DFT results

We ran PBE0@PBE on the (0001) surface of α-quartz GeO2 (P3_221) (film thickness 7.7 Å) and found that its electron affinity (EA) is 4.93 eV.
We ran PBEsol on a substitutional indium impurity at the tin site in SrLiSn (P6_3/mmc) (dopant: In, 25%) and found that its DOS within ~0.4 eV of EF is 0.297 states/eV per atom.
When the (10-10) surface of wurtzite HgTe (film thickness 8.0 Å) is calculated with PBEsol, the electron affinity (EA) is 4.21 eV. Experiment gives HgTe (F-43m) an electron affinity of 5.5 eV.
When the (11-20) surface of NaYF4 (R-3m) (film thickness 7.7 Å) is calculated with vdW-DF, the ionisation energy is 7.68 eV.
When neutral antisite tellurium on the selenium sublattice in ordered ZnSe0.5Te0.5 (R3m) (supercell size: 28 atoms, reference: pure elements) is calculated with optB88-vdW (remark: doubtful: it includes the strain energy of another functional's geometry), the formation energy is 0.44 eV.
When MgCdSi2As4 (I-4) is calculated with PBE0, the calculated band gap is 2.55 eV.
We ran RPBE on the (001) surface of osbornite (TiN) (film thickness 4.2 Å) and found that its DOS within ~0.2 eV of EF is 0.495 states/eV per atom.
We ran PBE on InGaAsSb (P3m1) and found that its DOS within ~0.4 eV of EF is 0.080 states/eV per atom.
When a substitutional antimony impurity at the tin site (site 2 of 2) in ordered Sn0.2Ge0.2Si0.6 (R3m) (1/6 substitution) is calculated with PET-MAD-S 1.6 (machine-learned potential), the substitution energy is 0.24 eV.
We ran RPBE on ordered Ta0.5Nb0.5C (P4/mmm) and found that its DOS within ~0.4 eV of EF is 0.338 states/eV per atom.
When Si2SnC (P31m) is calculated with PBEsol (remark: doubtful: the gap is so narrow that the bands may be inverted), the directional harmonic mean hole mass ⟨1/mh*⟩⁻¹ is 0.244 mₑ.
We ran PBEsol on the (001) surface of WCr2Si6 (C222) (19.2 Å film) (remark: doubtful) and found that its surface energy σ is 2.13 J m⁻².
When a sheet of InGaSSe (R3m) (3 layers) is calculated with LDA, the calculated band gap is 0.75 eV.
We ran LDA on a nanosheet of Hf2ZrS6 (C2/m) (1L) and found that its directional harmonic mean hole mass ⟨1/mh*⟩⁻¹ is 0.224 mₑ.
When the (110) surface of zinc-blende CdS (film thickness 4.2 Å) is calculated with PBE, the ionisation energy is 5.99 eV. In experiments on CdS (phase not stated), the ionisation energy is 6.7 eV (single crystal, (110) face, 1x1 surface).
When ordered Ga0.5Al0.5N (Pmn2_1) is calculated with HSE06@PBE, the calculated Eg (direct) is 4.036 eV.
When a slab cut parallel to the (100) plane of ordered PtGe0.5Si0.5 (t_film ≈ 10 Å, surface ∥ parent {110}_tet, Pb replacing the outermost Ge) is calculated with PBEsol, the ⟨dNN⟩ is 2.465 angstrom, the thickness between the outermost atoms is 9.610 angstrom and the distance from a substituted site to the nearest host atom in the film is 2.717 angstrom.
We ran r²SCAN+rVV10 on Sn2AsBr (Pmn2_1) and found that its directional harmonic mean hole mass ⟨1/mh*⟩⁻¹ is 0.281 mₑ.
When a neutral Pb interstitial in Pb2Bi2Te5 (P-3m1) (36-atom cell) is calculated with r²SCAN+rVV10, the maximum host-atom displacement Δr_max is 0.515 angstrom.
When a substitutional molybdenum impurity at the manganese site in L10 MnGa (biaxial ε∥ = +1.5% on (001), 25% Mo) is calculated with PBEsol, the DOS within ~0.4 eV of EF is 0.573 states/eV per atom, the spin polarization near the Fermi level is -11.60 %, the net magnetic moment of the simulation cell (spin only) is 8.672 μB and the maximum atom-resolved spin moment is 2.708 μB.
When the (001) surface of rock-salt AgCl (Fm-3m) (14.0 Å film) is calculated with r2SCAN, the electron affinity (EA) is 4.20 eV. When AgCl (Fm-3m) is measured, the electron affinity is 3 eV.
We ran PET-OMAD-S+D3(BJ) (machine-learned potential) on WMoS2Se2 (Pm) and found that its lowest zone-centre optic mode frequency (negative when imaginary) is 31.21 cm⁻¹.
We ran MACE-MPA-0 (machine-learned potential) on the (110) surface of TiCoNiAl (P4mm) (film thickness 6.3 Å) and found that its surface energy σ is 1.74 J m⁻².
When the (100) surface of LaRu2Si2 (I4/mmm) (film thickness 4.2 Å) is calculated with PBE (remark: doubtful: it includes the strain energy of another functional's geometry), the surface energy σ is 1.99 J m⁻².